Calculations on a nanosheet of PtZrSn$_2$S$_4$Se$_4$ with LDA (remark: doubtful: it includes the strain energy of another functional's geometry) yield an alloy formation energy referenced to the corresponding SnPtS$_2$Se$_2$ and SnZrS$_2$Se$_2$ sheets of 35.03 meV/atom.